Computed values

We ran PBEsol on trigonal In7Ge3 (P-3m1, No. 164) and found that its volume is 25.8 Å³ per atom.
When SnGe2O5 (Cmmm) is calculated with r2SCAN+rVV10, the volume is 10.6 Å³ per atom.